At the PBEsol level, the Sc-Zn-In compound ScZnIn₂ (space group P4/mmm) shows a density of states within about 0.2 eV of the Fermi level of 0.324 states/eV per atom, a mean Fermi velocity of 7.854 10⁵ m/s, a shear modulus (Hill average) of 47.37 GPa, a Young's modulus (Hill average) of 117.7 GPa, an elastic constant C11 of 132.9 GPa and an elastic constant C12 of 48.05 GPa.
At the HISS level, the Pt-Au-Mn compound Pt₆AuMn (space group Fm3̄m) (remark: not the ground state; doubtful) shows a density of states within about 0.2 eV of the Fermi level of 0.407 states/eV per atom.
At the r2SCAN level, the Zn-Ga compound Zn₃Ga₂ (space group P3̄m1) shows a density of states within about 0.2 eV of the Fermi level of 0.299 states/eV per atom.
According to r2SCAN+rVV10, VRuGa (space group I4mm) has a density of states within about 0.2 eV of the Fermi level of 0.458 states/eV per atom, a mean Fermi velocity of 3.487 10⁵ m/s, a Drude plasma energy (mean over directions) of 3.448 eV, a Drude plasma energy (in the basal plane) of 3.567 eV, a Drude plasma energy (along c) of 3.196 eV and a resistivity times mean free path, ρλ (mean over directions) of 16.82 10⁻¹⁶ Ω m².
At the r2SCAN level, the Mo-Ru-Ni compound Mo₂Ru₃Ni (space group P6̄m2) (+6.75% [112̄0]/[11̄00] shear strain) shows a density of states within about 0.2 eV of the Fermi level of 1.008 states/eV per atom, a spin polarisation near the Fermi level of -14.38 % and a largest spin moment on one atom of 0.635 μB.
At the WC level, the Nb-V-Au compound Nb₂VAu (space group P4/mmm) shows a density of states within about 0.2 eV of the Fermi level of 0.903 states/eV per atom and a mean Fermi velocity of 3.797 10⁵ m/s.
At the WC level, the Ag-Sn compound Ag₅Sn (space group C2) shows a density of states within about 0.2 eV of the Fermi level of 0.283 states/eV per atom.
According to HSE06, the lanthanum nickel tin germanide LaNiSn₂Ge (space group I4mm) has a density of states within about 0.2 eV of the Fermi level of 0.230 states/eV per atom.
At the optB88-vdW level, NbWS3Te (space group P3m1) shows a density of states within about 0.2 eV of the Fermi level of 0.552 states/eV per atom.
At the HISS+SOC level, the Hf-Ti-Zr-Pd compound HfTiZrPd (space group P4mm) shows a density of states within about 0.2 eV of the Fermi level of 0.712 states/eV per atom and a mean Fermi velocity of 3.406 10⁵ m/s.
At the v2-sregTM level, Heusler Co₂MnSi ((110)-plane biaxial strain: +4.5%, cell clamped out of plane) shows a density of states within about 0.2 eV of the Fermi level of 0.347 states/eV per atom, a mean Fermi velocity of 4.668 10⁵ m/s, a spin polarisation near the Fermi level of 97.96 % and a largest spin moment on one atom of 3.074 μB. Experiment gives unstrained Co2MnSi (Heusler, Fm-3m) an ordered moment of 3.57 μB (for Mn).
According to vdW-DF2, Se₄Sn₃Te₂ (space group P3̄m1) (in the unit cell of Pt₃Se₄Te₂) has a density of states within about 0.2 eV of the Fermi level of 0.478 states/eV per atom.